{"formula": "O-vacancy–F complex near the interface of SiO2 on the basal polar faces of 4H-SiC", "case": "5.0 Å into the amorphous SiO2 from interface 1, the Si face (0001) of 4H-SiC against SiO2", "xc": "TASK", "remark": "one site in one model; the same calculation in HSE06 missed its lab check", "transition level above valence band of 4H-SiC (+1/0) [eV]": 2.20, "transition level above valence band of 4H-SiC (0/-1) [eV]": 2.63}